At the scalar-relativistic CCSD(T) level, an isolated pair of neutral Ne and La atoms (lowest electronic state found, classical scattering by the repulsive part of the potential, by centre-of-mass energy) (remark: not checked against measurements; less sure, as one determinant describes the pair poorly) shows a σ_m at 100 eV of 3.52 Å², a σ_m at 300 eV of 2.10 Å², a σ_m at 1000 eV of 1.07 Å² and a σ_m at 3000 eV of 0.499 Å².